1. CuFe₂TiZr₂ in I4/mmm: DFT (LDA) density of states within about 0.4 eV of the Fermi energy 0.866 states/eV per atom, ΔE_mix vs. P4/mmm Zr₃Fe₂Cu and P4/mmm Ti₃Fe₂Cu 38.63 meV/atom